## amorphous In-Ga-Zn oxide (In:Ga:Zn = 4:2:3), In atom (with a share of the trapped electrons; neighbours O at 2.17, 2.21 and 2.27 Å; nearest metal In at 2.89 Å; 3.73 Å from the defect) at interstitial H (charge -1; as a hydroxyl; nearest metals Zn at 2.4 Å, Zn at 2.4 Å, Ga at 2.5 Å, Zn at 2.6 Å and Ga at 2.8 Å)
HSE06 on r2SCAN geometries results
remark: such values missed their lab check, which had only other elements; a learned potential made the glass; it may ionize in a larger cell; metals trap two of the electrons, and in HSE06 such forms are almost never as stable as charge +1
nuclear quadrupole interaction constant C_Q(¹¹⁵In): 321 MHz
EFG asymmetry parameter η: 0.60

## clean (110) surface of tungsten, Mo(CO)6 adsorbed on a full inhibitor layer of isopropanol (bound by iPrOH → C3H7O* + ½ H2; 4.0 per nm²), less one molecule per cell,, 1.48 nm² of surface per supercell
r2SCAN+rVV10 results
remark: it binds more strongly between the inhibitors
shortest O–W distance between the molecule and the surface (O in the molecule, W in the surface): 2.39 Å
vertical position of the precursor's Mo atom relative to the topmost non-hydrogen atom of the unperturbed layer, positive above: 2.0 Å
Bader net charge of the adsorbate: -0.25 e

## methylated amorphous SiO2 (a model of SiOCH), with 2.8 Si-CH3 and 1.4 OH per nm², reaction Ru(acac)2(CO)2 → Ru(acac)2(CO)* + CO (Ru(acac)2(CO)2 = bis(acetylacetonato)dicarbonylruthenium), 1.45 nm² cell, gas at 10 Pa
transition-state theory on optB88-vdW//r2SCAN+rVV10 results
remark: r2SCAN+rVV10 missed its lab check on sticking probabilities; one patch of a glass that a learned potential made; the slab may have a lower form; with estimated vibrations
decadic logarithm of the rate coefficient in s⁻¹ for reaction out of the adsorbed state at 250 °C: -3.9

## bare Ru(0001), B atom (in BCl2; bonded to 2 Cl, and to 3 Ru of the surface) of reacted BCl3 (split into BCl2 (on Ru) and Cl (on Ru)), coverage 0.99 per nm²
r2SCAN+rVV10 results
remark: other products may be lower
shortest B–Cl bond: 1.88 Å
max. B-Cl bond distance: 1.89 Å
shortest adsorbate–surface B–Ru distance: 2.07 Å
longest B–Ru(surf) bond length: 2.31 Å
z coordinate relative to the highest non-hydrogen atom of the slab without adsorbate: 1.6 Å

## hexagonal SiC (4H, P6₃mc) with 3.0×10²¹ Al atoms/cm³ occupying 6.25% of the Si positions, r2SCAN cell dimensions of the dopant-free crystal, periodic neutral dopants, h site 4-fold coordinated by C, local point group 3m, spin-orbit effects excluded
HSE06 on r2SCAN geometries results
remark: not checked against measurements; another form is close in energy, and other methods may prefer it; the Fermi level is uncertain
energy difference between the valence band edge and the Fermi level (Ev − EF): 0.318 eV
Fermi level position below the conduction band minimum: 3.236 eV

## Gd,Ta co-doped antipolar orthorhombic Pbca Hf0.5Zr0.5O2 with 3.12% Gd and 3.12% Ta on the cation sites, zero pressure, one Hf15Zr15GdTaO64 SQS
r2SCAN+rVV10 results
remark: not checked against measurements
relative energy (polar Pca2_1 phase = 0): -17.3 meV per formula unit

## gas-phase reaction cyclo[CHCHCHCHCHCHCHCH] → cyclo[CCHCHCCHCHCHCH] + H2
optB88-vdW//PBE0-D3(BJ) results
remark: not checked against measurements
ΔH_298K of reaction: 247.7 kJ/mol

## SiHF3* → SiF3* + H* on the Ni/Si-terminated NiSi(010) surface (lattice parameters b < a < c)
RPBE//rev-vdW-DF2 results
remark: the reactant is unbound in this method, so this means little
intrinsic activation energy of the surface step, from the adsorbed reactant: 0.01 eV